Calculated properties

Compound & Symmetry & System & Theory & Remark & Result \\
\hline
tetragonal Fe1 Hg1 & P4/mmm, No. 123 & using the PtFe cell parameters & LAK & - & density of states within about 0.4 eV of the Fermi level 0.882 states/eV per atom; largest spin moment on one atom 2.911 μB \\
triclinic Au8 In1 Pd2 Sn1 & P$\bar{1}$, No. 2 & -0.75% isotropic strain within the (001) plane & r2SCAN meta-GGA & - & density of states within about 0.4 eV of the Fermi level 0.306 states/eV per atom; mean in-plane stress, positive in tension -0.790 GPa \\
Zr2Sn & Pnma & - & GGA-PBEsol & - & density of states within about 0.4 eV of the Fermi level 0.868 states/eV per atom; energy relative to the I4/mcm structure -49.20 meV/atom \\
Ta3VC2P2 & P-3m1 & - & MS-PBEl & - & density of states within about 0.4 eV of the Fermi level 0.354 states/eV per atom \\
monoclinic Al1 Cl6 Ni1 & C2/m, No. 12 & +4.5% isotropic strain within the (100) plane & rev-vdW-DF2 & - & density of states within about 0.4 eV of the Fermi level 0.365 states/eV per atom; spin polarisation near the Fermi level 81.16 %; largest spin moment on one atom 0.689 μB; energy relative to the unstrained cell 20.36 meV/atom; mean in-plane stress, positive in tension 3.446 GPa \\
monoclinic Ge5 Se7 & C2/m, No. 12 & - & r2SCAN meta-GGA & doubtful & density of states within about 0.4 eV of the Fermi level 0.247 states/eV per atom \\
trigonal Au2 Ge1 Se3 & P31m, No. 157 & - & GGA-PBEsol & - & density of states within about 0.4 eV of the Fermi level 0.520 states/eV per atom; energy relative to the Cc structure 122.5 meV/atom \\
trigonal Nb3 S8 Ti1 & P$\bar{3}$m1, No. 164 & -1% isotropic strain within the (0001) plane & HSE06+D3(BJ) & - & density of states within about 0.4 eV of the Fermi level 0.317 states/eV per atom \\
tetragonal Al1 Ir1 Rh1 Zn1 & P4$_{2}$22, No. 93 & - & rev-vdW-DF2 & doubtful & density of states within about 0.4 eV of the Fermi level 0.326 states/eV per atom \\
Pt5Co2SiGe3 & P3m1 & - & WC & - & density of states within about 0.4 eV of the Fermi level 0.551 states/eV per atom \\
Sc3Si & Pm-3m & - & mBEEF & - & density of states within about 0.4 eV of the Fermi level 1.434 states/eV per atom \\
hexagonal Co6 Pb4 Si2 Zr1 & P$\bar{6}$m2, No. 187 & - & GGA-PBEsol & - & density of states within about 0.4 eV of the Fermi level 0.962 states/eV per atom \\